Computed values

CoPtIrTi (Pmmm) by RPA@PBEsol (remark: doubtful: it includes the strain energy of another functional's geometry) => formation enthalpy -0.66 eV per atom
AuPt5Y4Ca2 (I4/mmm) by PET-MAD-S 1.6 (machine-learned potential) => volume 21.6 Å³ per atom